Simulation summary

## SnGeSi2O8 (P3)
PBEsol results
computed E_gap: 2.9 eV